C₅H₄N₂O₂ in P2₁/m, no. 11 (at p = 1 GPa) was studied in r2SCAN+D3(BJ), where its lowest optical phonon at the zone centre (negative if imaginary) equals 52.45 cm⁻¹.
Al4NPAs2 in P-4m2 was studied in GFN1-xTB (tight binding), where its lowest optical phonon at the zone centre (negative if imaginary) equals 56.08 cm⁻¹.
Within PBEsol, BaSb3 in P21/c is found to have a lowest optical phonon at the zone centre (negative if imaginary) of 19.33 cm⁻¹, an onset of strong absorption (10 per μm) of 0.719 eV, a reflectance at 589 nm of 49.82 %, a refractive index at 589 nm of 3.602, an extinction coefficient at 589 nm of 2.745 and a refractive index at 193 nm of 0.800.
p-chloranil (C₆Cl₄O₂) was studied in r2SCAN+D3(BJ), where its lowest optical phonon at the zone centre (negative if imaginary) equals 13.14 cm⁻¹.